{"formula": "adsorbed HI + adsorbed Cl → adsorbed HCl + adsorbed I over Rh(111)", "xc": "RPBE//rev-vdW-DF2", "activation energy relative to the separately adsorbed reactants [eV]": 0.17}
{"formula": "symmetric Σ17 [001] tilt boundary on (410) in RuAl with the CsCl structure", "xc": "RPBE", "remark": "not checked against measurements; a lower structure may exist", "γGB [J/m^2]": 1.313}